First-principles data

ZnS, film with its surfaces parallel to the (110) planes, thickness ≈ 10 Å, Te substituted for the outermost S
functional: BLYP+U
electron affinity: 3.0 eV

ordered Zr$_{0.5}$Ti$_{0.5}$O$_2$ in P2$_1$, (100) surface plane, 9.7 Å slab
functional: DFT-PBE
remark: doubtful: it includes the strain energy of another functional's geometry
surface energy: 1.2 J/m²

LiNiO$_2$ in I4$_1$/amd, (001) surface plane, 8.3 Å slab
functional: DFT-PBE
work function: 4.9 eV

alpha-SnS in Pnma
functional: MACE-MPA-0 (machine-learned potential)
formation energy: -0.5 eV per atom
experimental value: formation enthalpy = -100 kJ/mol (298 K)